First-principles data

* PtGeI4Br2 (P1): rev-vdW-DF2 crystallographic density D$_{x}$ 5.84 g/cm³
* Cs$_{3}$Co$_{2}$Fe$_{2}$O$_{8}$ (P1, #1): r2SCAN+U crystallographic density D$_{x}$ 4.40 g/cm³, E$_{hull}$ (compound itself excluded from the hull) 41 meV per atom
* Mg$_{2}$Al$_{2}$SbN$_{5}$ (P2$_{1}$, #4): HSE calculated E$_{g}$ 3.57 eV
* Na$_{2}$BaO$_{2}$ (C2/c, #15): HSE calculated E$_{g}$ 3.23 eV
* Ni$_{2}$MnGa (I4/mmm, #139): r²SCAN crystallographic density D$_{x}$ 8.38 g/cm³, E$_{hull}$ (compound itself excluded from the hull) -38 meV per atom, atomization energy per atom 4.23 eV atom⁻¹, DOS(E$_{F}$) 0.35 per eV per atom [experiment: Ni2MnGa (L21, Fm-3m): density = 8.13 g/cm³ (293 K, X-ray density from cell 5.827 A, X-ray diffraction)]
* Rb$_{2}$KBiBr$_{6}$ (I4/m, #87): r2SCAN+rVV10 cell volume per atom 38.3 Å3/atom
* CrSiP$_{2}$ (C2, #5): r²SCAN largest atom-resolved magnetic moment 3.18 Bohr magnetons, J$_{s}$ 0.00 T, energy advantage of parallel spin alignment over the best alternative arrangement -19.1 meV per magnetic atom
* Ni3BeB2 (C2/m): GGA-PBE net magnetization 0.00 μ_B/atom
* Na$_{4}$SrSI$_{4}$ (I4/mmm, #139): r²SCAN net magnetization 0.00 μ_B/atom
* YPtBi (F$\bar{4}$3m, #216): r²SCAN E$_{form}$ -1.17 eV atom⁻¹
* BaRhZn$_{2}$ (R$\bar{3}$m, #166): r²SCAN cell volume per atom 22.1 Å3/atom
* CuScTi2S6 (R-3): r2SCAN+rVV10 E$_{form}$ -1.49 eV atom⁻¹